Compound & Space group & Case & Theory & Result \\
\hline
Y$_{3}$Cu$_{3}$Sb$_{4}$ & I-43d & P at the Sb position (P$_{\mathrm{Sb}}$), site fraction 1/16 & r²SCAN & length of lattice vector a 9.530 angstrom; avg. dopant–NN distance (3 neighbors) 2.454 angstrom; relative variation of the volume per atom -1.165 % \\
Ta$_{11}$Ru & Immm & - & r²SCAN & length of lattice vector a 4.632 angstrom; lattice constant b 6.585 angstrom; unit-cell parameter c 13.83 angstrom; density ρ 16.47 g/cm³; average nearest-neighbor distance ⟨d$_{NN}$⟩ 2.806 angstrom; shortest interatomic contact 2.780 angstrom \\